Calculated properties

Hf4GaC3 (P63/mmc) was studied in r2SCAN, where its enthalpy of formation equals -0.99 eV per atom. Within r2SCAN, SrErZn4 (P6/mmm) is found to have an enthalpy of formation of -0.38 eV per atom. CaNiAs2O7 (P2_1/c, no. 14) was studied in r2SCAN+U, where its enthalpy of formation equals -1.88 eV per atom. Ho3Rh3Ga8 (Immm, no. 71) was studied in r2SCAN, where its enthalpy of formation equals -0.78 eV per atom. RbNbO3 (rubidium niobate) (P4mm, no. 99) was studied in HSEsol, where its enthalpy of formation equals -2.60 eV per atom. ZnCr5Se8 (F-43m) was studied in r2SCAN, where its enthalpy of formation equals -0.82 eV per atom. ZrNbSi (Pnma, no. 62) was studied in r2SCAN, where its enthalpy of formation equals -0.81 eV per atom. Within r2SCAN, Y4Ni3Zn (Pmm2, no. 25) is found to have an enthalpy of formation of -0.36 eV per atom. ZnNb3S6 (P6_322, no. 182) was studied in r2SCAN, where its enthalpy of formation equals -1.22 eV per atom. Within r2SCAN+rVV10, Bi2Ge2S5 (Pnma, no. 62) is found to have an enthalpy of formation of -0.33 eV per atom. Cs3Ta(O2)4 (cesium tetraperoxotantalate) (I-42m, no. 121) was studied in HSE06, where its enthalpy of formation equals -1.43 eV per atom. Within r2SCAN, Rb2IrN2 (P-3m1, no. 164) is found to have an enthalpy of formation of -0.10 eV per atom.